Simulation summary

CdPdO$_{2}$ [No. 53]; MACE-MPA-0 (machine-learned potential); K$_{0}$ 122 GPa
In$_{2}$GaAlO$_{6}$ [No. 146]; PBEsol; K$_{0}$ 179 GPa